H-covered Si(110) surface, apart from the reacting sites, reaction Ge2H5* → GeH* + GeH4(g) (elimination from an adsorbed fragment; the group's GeH3 leaves with one of its own H atoms) at two bonded surface atoms (Si-Ge2H5 and Si-H), 1.25 nm² supercell | transition-state theory on ωB97M-V//r2SCAN+rVV10 (remark: not checked against measurements; the products lie above the transition state) | log10 of the rate constant of crossing the barrier in s⁻¹ (400 °C) 1.1 | log10 of the rate constant of crossing the barrier in s⁻¹ (600 °C) 3.9 | log10 of the rate constant of crossing the barrier in s⁻¹ (800 °C) 5.7 | log10 of the rate constant of crossing the barrier in s⁻¹ (1000 °C) 6.9
reaction TaH3(cyclo[CCHCHCHCH])(Cp)* → TaH3(Cp)* + cyclo[CCHCHCHCH]* on Si-terminated TaSi2(10-12) | r2SCAN+rVV10//rev-vdW-DF2 (remark: the same calculation in rev-vdW-DF2 missed its lab check; the barrier may be too low, as DFT didn't follow the whole path) | activation barrier from the adsorbed reactant 0.58 eV
reactant-complex minimum on the gas-phase potential energy surface for CH3CH2OH + Si(OCH3)(OSiH3)3 → Si(OH)(OSiH3)3 + CH3CH2OCH3, singlet; second reactant: a molecular model of a methoxy group; surface modeled: silica | PW6B95-D3(BJ)//ωB97X-D3(BJ) (remark: not checked against measurements) | enthalpy at 298 K relative to the separated reactants -30.9 kJ/mol
hafnon (HfSiO4), interstitial Mo | r2SCAN with HSE06 band edges (remark: a lower state may be missing; such peaks were too low in GaN) | emission peak if radiative (hole capture at charge +1) 3.13 eV
2H-AlN, pair made of a Ga atom occupying an Al lattice site and interstitial H, q = +1, point group Cs | HSE06 at r2SCAN's lattice (remark: the structure may be metastable in r2SCAN) | bond length H-N (at the defect) 1.007 Å | distance H···N (to the nearest acceptor that the defect's H faces) 2.512 Å
formation of Al(CH3)2* and H* from AlH(CH3)2* on the Al/Ni-terminated NiAl(110) slab with Al preadsorbed at an areal density of 12.8 nm⁻², supercell area of 0.94 nm² | harmonic transition-state theory on r2SCAN+rVV10//rev-vdW-DF2 (remark: the same calculation in rev-vdW-DF2 missed its lab check on clean surfaces' barriers; the surface itself rearranges) | log10 of the forward rate constant in s⁻¹ (200 °C) 10.6 | log10 of the forward rate constant in s⁻¹ (300 °C) 11.1 | log10 of the forward rate constant in s⁻¹ (400 °C) 11.4 | log10 of the reaction probability per collision from the gas (300 °C) 0.0
Si0.5Ge0.5(100)-(2×1), with one Cl on each dimer atom, reaction Ge2H6 → GeH2(GeH3)* + H*, 1.22 nm² cell | optB88-vdW//r2SCAN+rVV10 (remark: not checked against measurements; one random arrangement of the alloy) | reaction energy (from the separated reactants to the adsorbed products) 0.10 eV
bare Ru(0001), inhibitor layer of (dimethylamino)dimethyl(3,3,3-trifluoropropyl)silane (bound by SiMe2(C2H4CF3)(NMe2) → SiC7H15NF3* + ½ H2), 1.57 nm² cell, 0.6 molecules per nm² | r2SCAN+rVV10 | mean length of the C-Ru bonds to the surface 2.31 Å | mean length of the N-Ru bonds to the surface 2.30 Å | mean Bader charge of a molecule's largest adsorbed fragment -0.34 e | change in the cell's dipole moment from the uninhibited surface (positive if its positive end points outward) 0.71 e Å
amorphous SiO2 with 4.1 OH/nm², tricarbonyl(trimethylenemethane)ruthenium adsorbed on a full inhibitor layer of CF3COOH (bound by CF3COOH + OH* → C2O2F3* + H2O; 3.4 per nm²), surface cell area 1.45 nm² | ωB97M-V//r2SCAN+rVV10 (remark: not checked against measurements; one patch of a glass that a learned potential made; the slab has a lower form) | molecular adsorption energy (negative if bound) -0.62 eV
O vacancy close to the interface between SiO2 and the underlying Si3N4, 5.2 Å from interface 2 in a-SiO2, coordinated by 2 Si | DFT-HSE06 (remark: one site in one model; one charge is only metastable; this method missed its lab check; includes rebonding) | vertical level above valence band of amorphous Si3N4 (charge +1 to 0) 4.22 eV | relaxation energy after the vertical transition (charge +1 to 0) 4.47 eV | mass-weighted displacement ΔQ between the charge states (+1/0) 10.7 amu^½ Å
O vacancy close to the GaN(0001)/Al2O3 interface, 4.8 Å into the amorphous Al2O3 from interface 1, the Ga face, (0001), of GaN against Al2O3, total charge 0, reaction: the O vacancy + H2 → 2 H on its cations | RPBE + transition-state theory with a kT/h prefactor (remark: one path at one site in one model; not checked against measurements) | log10 of the zero-point-corrected forward rate per second (at 125 °C) -0.1 | log10 of the zero-point-corrected forward rate per second (at 400 °C) 5.5 | log10 of the zero-point-corrected reverse rate per second (at 125 °C) -10.6 | log10 of the zero-point-corrected reverse rate per second (at 400 °C) -0.8
rutile TiO2 with 2 La for Ti and 1 O vacancy in 8 formula units, lowest arrangement found, (101) film clamped to the lattice of MoO2, space group P1, the ideal rutile cell's axes | r2SCAN+rVV10 (remark: not checked against measurements; the rutile cell is probably only metastable; the rutile cell is partly reconstructed; for one orientation of the dopants) | lattice constant a 4.931 Å | lattice constant b 4.862 Å | lattice constant c 3.180 Å | volume per formula unit 36.92 Å³ | largest deviation of a cell angle from 90° 11.8 degrees